We ran r²SCAN on HfWZn4 [F-43m, no. 216] and found that its shear modulus is 99.6 GPa, its Young's modulus is 248 GPa, its Poisson ratio is 0.24, its density is 11.8 g/cm³, its hydrostatic bulk modulus is 161 GPa and its universal anisotropy index is 0.00.